DFT results

oxygen vacancy (V_O) close to the interface between amorphous HfO2 and amorphous In3GaZn2O8, 0.0 Å into the amorphous HfO2 from interface 2, total charge +1, reaction: H in the O vacancy → the vacancy + H on a nearby anion / HSE06 (remark: one path at one site in one model; the reactants have a lower arrangement; not checked against measurements) / activation barrier in the forward direction: 1.32 eV
SiH3 adsorbed on C54-TiSi2(111) with Si termination / optB88-vdW//rev-vdW-DF2 (remark: the same calculation in rev-vdW-DF2 missed its lab check) / formation energy referenced to gas-phase SiH4 and H2: -0.35 eV
the aqueous cleavage of the Si-N bond of SiF3-N(SiH3)2 (a cluster model of silicon nitride) by OH⁻ with N(CH3)4⁺, 3 further explicit waters, etchant at 1 mol/L, its parts already together, associative path / r2SCAN-D4/SMD//B3LYP-D4 (remark: this method missed its lab check; ωB97M-V's Si-N barriers are far below those from measured etch rates) / Gibbs free energy barrier at 25 °C (largest rise from the reactants or any preceding minimum): 70.6 kJ/mol / log10 of the Eyring rate constant per bond (s⁻¹) at 25 °C and 1 M preassociated etchant: 0.4
the gas-phase dissociative ionization e⁻ + TiHF3 → TiF3⁺ + H + 2 e⁻ / B2GP-PLYP-D3(BJ)//ωB97X-D3(BJ) (remark: not checked against measurements) / 0 K thermochemical threshold energy: 11.66 eV
gas-phase reaction Ru3(CO)12 → 3 Ru(CO)4 / PBE0-D3(BJ) (remark: not checked against measurements) / ΔHd at 298 K (dissociation): 367.8 kJ/mol / ΔrS(298 K, 1 bar): 423 J/(mol K)
reaction RhCl(CO)2(g) + 4/3 Al(CH3)3(g) → RhAl(s) + 1/3 AlCl3(g) + 2 CO(g) + 4 CH3(g) / rev-vdW-DF2 (remark: this method missed its lab check, putting depositions too far uphill) / E_elec(products) − E_elec(reactants): 4.49 eV / Gibbs reaction energy at 200 °C, all gases at 1 bar each: 1.69 eV / Gibbs reaction energy at 300 °C, all gases at 1 bar each: 1.19 eV / Gibbs reaction energy at 400 °C, all gases at 1 bar each: 0.70 eV
gas-phase reaction Al(SiMe3)Cl2 → AlCl2 + SiMe3 / a collision-limit estimate on ωB97M-V//PBE0-D3(BJ) (remark: not checked against measurements) / log10 of an upper bound on the high-pressure rate constant in s⁻¹ at 200 °C: -15.5 / log10 of an upper bound on the high-pressure rate constant in s⁻¹ at 300 °C: -9.6 / log10 of an upper bound on the high-pressure rate constant in s⁻¹ at 400 °C: -5.4
CdSe [P63mc, hexagonal], (0001) I3 (T2) stacking fault / HSE06 on r2SCAN geometries (remark: not checked against measurements) / planar fault energy: 0.8 mJ/m²
amorphous 10:1:1 indium-gallium-zinc oxide, O atom (bonded to 3 In and 1 Zn; 3.14 Å from the defect) at an O vacancy holding one H (charge +1; as H on metal; the missing O was bonded to 4 In; nearest metals In at 2.2 Å, In at 2.2 Å, In at 2.5 Å, In at 3.1 Å and Zn at 3.4 Å) / HSE06 on r2SCAN geometries (remark: such values missed their lab check; a learned potential made the glass) / nuclear quadrupole coupling constant C_Q of ¹⁷O: 2.26 MHz
amorphous SiO2 with 4.1 OH per nm², reaction O-H* + Ru(chd)(CO)3 → O-Ru(CO)3(chd·H)* (Ru(chd)(CO)3 = tricarbonyl(1,3-cyclohexadiene)ruthenium) at a full inhibitor layer of butylphosphonic acid (bound by BuPO3H2 + OH* → PC4H10O3* + H2O; 3.4 per nm²), 1.45 nm² cell, gas at 10 Pa / transition-state theory on ωB97M-V//r2SCAN+rVV10 (remark: not checked against measurements; from a constrained structure, not a true saddle; one patch of a glass that a learned potential made; the slab has a lower form; with estimated vibrations) / log10(k/s⁻¹) from the adsorbed state at 250 °C: -36.9
wurtzite ZnO, Ga-on-Zn substitution, charge +1, no free-carrier scattering, 1e20 defects/cm³, averaged over directions / PBEsol (partly with r2SCAN force constants) + T-matrix and Boltzmann transport (remark: the same calculation in r2SCAN missed its lab check on dopants that give free carriers; the defect's scattering is probably a little low) / 200 K lattice thermal conductivity: 70.5 W/(m K) / 400 K lattice thermal conductivity: 30.0 W/(m K) / 600 K lattice thermal conductivity: 18.0 W/(m K)
Ce-doped m-ZrO2 (P21/c, 6.25% of cation sites) with layer-by-layer dopant filling of adjacent cation planes normal to the polar phase's c axis, stress-free, Zr30Ce2O64 cell / PBEsol (remark: not checked against measurements) / one third of the trace of the optical dielectric tensor: 5.44
multilayer WSe2 (N = 4) in the AbA–CaC–AbA–BaB stacking arrangement, sites lettered from the bottom, anions in capitals / r2SCAN+rVV10 (remark: not checked against measurements) / valence band edge Ev at the zone centre relative to the vacuum above the top surface: -5.103 eV / VBM weight on layer 1 from the bottom: 8 % / VBM weight on layer 2 from the bottom: 34 % / VBM weight on layer 3 from the bottom: 44 % / VBM weight on layer 4 from the bottom: 13 % / E_CBM(0.53 Γ→K) − E_vac (top side): -3.820 eV
the third intermediate in the aqueous cleavage of the Si-N bond of Si(NH2)2(OH)-NHSiH3 (a cluster model of silicon nitride) by H2SO4, 3 further explicit waters, etchant at 1 mol/L, its parts already together, associative path; at this point: adduct / B3LYP-D4/C-PCM / length of the Si–N bond to the leaving group: 1.727 Å
CaNi4Sn2 [I4/mcm, tetragonal], r2SCAN structure / PBEsol / a-axis ρ₀λ figure of merit in the constant-mean-free-path approximation: 20.8 ×10⁻¹⁶ Ω m² / c-axis ρ₀λ figure of merit in the constant-mean-free-path approximation: 10.5 ×10⁻¹⁶ Ω m² / ρλ product (constant mean free path, from the direction-averaged conductivity): 15.7 ×10⁻¹⁶ Ω m²
pristine Pt(111) compared to a-SiO2 with a surface OH density of 4.1 per nm², initial uptake of HfCl4 after the inhibitor acetylacetone (enol) (100 Pa; a layer with a one-molecule gap in each cell wherever it stays), precursor at 10 Pa / transition-state theory on r2SCAN+rVV10 (no better than guessing on published processes) (remark: this method missed its lab check on sticking probabilities; first steps on ideal surfaces, not a film's selectivity; one patch of a glass that a learned potential made; the slab has a lower form; this approach missed its lab check on selectivity; uptake on Pt(111) may be too high) / log10 of the uptake selectivity for Pt(111) over SiO2 (ratio of rates) at 150 °C: 0.0 / log10 of the uptake selectivity for Pt(111) over SiO2 (ratio of rates) at 250 °C: 0.0